DFT-r2SCAN run on Ga2Mg8Rh (C2/m) finished: imaginary dielectric function ε2 (interband only) at 3 eV = 12, imaginary dielectric function ε2 (interband only) at 5 eV = 2.7
DFT-r2SCAN run on RaAu2F8 (I-4) finished: shortest Au–F distance = 1.92 Å, shortest Ra–F distance = 2.67 Å